Simulation summary

| Compound | Symmetry | System | Functional | Remark | Result |
|---|---|---|---|---|---|
| Zr3In2B4 | P-3m1, no. 164 | - | DFT-r2SCAN | - | mass density 6.92 g/cm3; cohesive energy of the solid 5.93 eV atom⁻¹; DOS at E_F 0.526 per eV per atom |
| Mn2BN | P-6m2, no. 187 | - | DFT-r2SCAN | - | V/N 7.9 Å³ per atom |
| YMo2Mn | P-1, no. 2 | - | DFT-r2SCAN | the magnetic order is undecided | net magnetic moment μ 0.10 μ_B/atom |
| monoclinic scandium oxyfluoride | - | - | DFT-r2SCAN | - | theoretical band-gap energy 5.05 eV |
| Zr2IrPtGeSb | Pmm2, no. 25 | - | DFT-r2SCAN | - | incompressibility 157 GPa |
| Cs5KAsI3 | P4/nmm, no. 129 | - | DFT-r2SCAN | - | net magnetic moment μ 0.00 μ_B/atom |
| SrSn2Se5 | Pccn, no. 56 | - | r2SCAN+rVV10 | - | mass density 5.44 g/cm3; decomposition energy (negative if stable) 44 meV/atom; cohesive energy of the solid 3.68 eV atom⁻¹ |
| La2V5Sb3 | P-3m1, no. 164 | - | r2SCAN+rVV10 | - | net magnetic moment μ 0.00 μ_B/atom |
| diruthenium phosphide(110) | Fm-3m, no. 225 | - | DFT-r2SCAN | - | work function φ 4.66 eV |
| Co2PdBi | P3, no. 143 | - | r2SCAN+rVV10 | - | V/N 16.7 Å³ per atom |
| FePd2Cu | P4/mmm | double counting: fixed, kelvin: 600 | r2SCAN+DMFT at 600 K with a fixed double counting, paramagnetic | - | energy gap from paramagnetic DMFT 0.0 eV; largest long-lived local moment along one axis in paramagnetic DMFT 2.94 Bohr magnetons; largest instantaneous local magnetic moment along one axis from DMFT 3.05 Bohr magnetons |
| Mo2Fe3Si | P4_332, no. 212 | - | DFT-r2SCAN | - | enthalpy of formation -0.17 eV atom⁻¹ |
| MnCr2VTe6 | I4_1/amd, no. 141 | - | DFT-r2SCAN | - | r2SCAN saturation magnetization μ_0M_s 0.50 T |
| Mg10MnBi6Te2 | P3m1, no. 156 | - | r2SCAN+rVV10, by a search for non-collinear orders | - | total magnetization from a noncollinear calculation 0.00 μB per formula unit |
| Sr2YO3 | Immm, no. 71 | - | DFT-r2SCAN | - | net magnetic moment μ 0.00 μ_B/atom |
| Ti2Ni3As4 | P-3m1 | - | r2SCAN+rVV10 | - | theoretical band-gap energy 0.00 eV |